Formula, Space group, Case, Theory, V/N [Å³ per atom]
Ba2ZrTiO6, Fm-3m, started as R3m, MACE-MPA-0+D3(BJ) (machine-learned potential), 14